lead tin sulfide (Pb4SnS5) (No. 139) by r2SCANh -> average volume per atom 26.1 Å³ per atom
Mg2Si2Sb3P (C2) by r2SCANh -> magnetic moment 0.00 Bohr magnetons per atom
Fe7Ge5O18 (P1) by r2SCAN+U+rVV10 (remark: the magnetic order is undecided) -> magnetic moment 0.13 Bohr magnetons per atom
CaGa2 (P63/mmc), (20-23) surface by r2SCAN+rVV10 -> E_surf 1.19 J/m2
intermetallic LaCd2 (No. 191) by r²SCAN -> average volume per atom 26.9 Å³ per atom
magnesium germanium diphosphide (No. 122), temperature: 300 by Boltzmann equation in the hybrid HSE06 -> direction-averaged lattice thermal conductivity κ_lat at 300 K from the HSE06 phonon BTE 24.23 W/(m·K), smallest principal value of the HSE06 BTE lattice thermal conductivity tensor at 300 K 23.18 W/(m·K), κL anisotropy (max/min) at 300 K from the HSE06 phonon BTE 1.14, average phonon linewidth-to-frequency ratio at 300 K from the Boltzmann transport equation with HSE06 0.67 %, coherence (tunnelling) conductivity normalised to total κL at 300 K (HSE06 + BTE) 0.88 %
CdAsP (No. 24) by HSE06 -> calculated minimum direct band gap 1.79 eV, calculated band-gap energy (incl. SOC) 1.17 eV
osarsite (OsAsS) (No. 14) by r2SCAN+rVV10 -> average volume per atom 16.3 Å³ per atom